A nearest-neighbor v(Si)–Ga(Si) pair in diamond cubic Si (Fd-3m) (charge 0, spin 1/2, about Cs symmetry, nucleus: Si with 4 Si at 2.35 to 2.37 Å, 5.95 Å from the atom with the most spin, mean of 2 alike) was studied in hybrid DFT (HSE06) (remark: the isotropic part lacks core polarization), where its weakest principal silicon-29 hyperfine coupling equals -12.4 MHz, its ²⁹Si hyperfine parameter A_2 (principal values ordered by magnitude) equals -12.8 MHz and its ²⁹Si HF tensor principal value A_ii (largest in magnitude) equals -22.1 MHz.